| formula | space group | system | theory | density of states within about 0.2 eV of the Fermi level [states/eV per atom] |
|---|---|---|---|---|
| iron titanium silicide Fe4TiSi3 | P4/mmm | (001) in-plane biaxial strain of -2% | v2-sregTM | 0.169 |